Computed values

| Formula | Space group | Method | Result |
|---|---|---|---|
| ScVO₈Se₂ | P2₁/c | DFT-r2SCAN | effective hole mass parallel to b 1.9 m_e; hole effective mass mh* at 2° from [001] 2.6 m_e; hole effective mass at 2° from the normal to the bc plane 9.7 m_e |
| barium stannate (BaSnO₃) | C2/c | DFT-r2SCAN | n(Ba 5p) per atom summed over filled states 5.9; normalized first moment of the occupied Ba 5p projected density of states about the VBM -10.46 eV; n(Sn 5s) per atom summed over filled states 0.7; normalized first moment of the occupied Sn 5s projected density of states about the VBM -5.98 eV; n(Sn 5p) per atom summed over filled states 0.9; normalized first moment of the occupied Sn 5p projected density of states about the VBM -3.35 eV |
| Pt₅Pd₆Hf | Immm | DFT-r2SCAN | average partial charge on hafnium by Bader partitioning 1.93 e; average partial charge on palladium by Bader partitioning -0.06 e; average partial charge on platinum by Bader partitioning -0.31 e |
| Zr₅CBi₃ | P6₃/mcm | DFT-r2SCAN | n(Zr 4d) per atom summed over filled states 3.2; normalized first moment of the occupied Zr 4d projected density of states about EF -2.46 eV; n(C 2p) per atom summed over filled states 3.3; normalized first moment of the occupied C 2p projected density of states about EF -3.51 eV; n(Bi 6s) per atom summed over filled states 1.6; normalized first moment of the occupied Bi 6s projected density of states about EF -12.09 eV |
| La₆Ge₃N₂ | I4/mmm | DFT-r2SCAN | n(La 5d) per atom summed over filled states 1.7; normalized first moment of the occupied La 5d projected density of states about EF -2.02 eV; n(La 4f) per atom summed over filled states 0.2; normalized first moment of the occupied La 4f projected density of states about EF -1.67 eV; n(Ge 4s) per atom summed over filled states 1.4; normalized first moment of the occupied Ge 4s projected density of states about EF -7.45 eV |
| C₉H₁₂N₄S₂ | Fdd2 | r²SCAN+rVV10 | energy above the convex hull 183 meV atom⁻¹; cohesive energy (E_coh) 4.60 eV per atom; density ρ 1.53 g/cc |
| Am₂CuRbS₄ | Cmcm | DFT-r2SCAN | magnetic moment on the copper atom -0.16 μ_B; magnetic moment on the americium atom 5.94 μ_B |
| Y₃BBi | Pm3̄m | r²SCAN+rVV10 | average partial charge on yttrium by Bader partitioning 1.49 e; average partial charge on boron by Bader partitioning -2.50 e; average partial charge on bismuth by Bader partitioning -1.97 e |